Cd3STe2 (P3m1), (11-20) surface, 4.4 Å film / WC / valence band maximum below the vacuum level: 5.56 eV
BeZn2SSe2 (No. 44), (100) surface, 7.6 Å thick film / HLE17 / valence band maximum below the vacuum level: 7.32 eV
Sn2O3, Bi replacing Sn (6-fold site) in a sheet, substitution level 1/12 / rev-vdW-DF2 (remark: doubtful) / valence band maximum below the vacuum level: 5.64 eV
ScBr3, two-dimensional structure / r2SCAN+D3(BJ)-ATM / valence band maximum below the vacuum level: 7.61 eV
FrSnAs (P63mc), (10-10) surface, 7.3 Å film / r2SCAN meta-GGA / valence band maximum below the vacuum level: 2.81 eV
SnBiSbTe4 (No. 10), two-dimensional structure, 2-layer stack / SG4 / valence band maximum below the vacuum level: 4.73 eV
InGaBi2 (No. 122), (110) surface, 6.9 Å thick film / DFT-LDA / valence band maximum below the vacuum level: 4.37 eV
InGa2P3 (No. 12), (100) surface, 6.0 Å thick film / MS-B86bl / valence band maximum below the vacuum level: 4.60 eV
YBr3 (R-3), sheet, 4 layers / HSE06+D3(BJ) / valence band maximum below the vacuum level: 8.20 eV
chalcopyrite CuBSe2 (I-42d), (110) surface, 9.3 Å film / DFT-LDA / valence band maximum below the vacuum level: 5.34 eV
CsAuTe2Se (C2/c), (001) surface, 11.4 Å film / r2SCAN meta-GGA / valence band maximum below the vacuum level: 4.90 eV
Hg3STe2 (No. 119), (100) surface, 8.9 Å thick film / TASK / valence band maximum below the vacuum level: 5.17 eV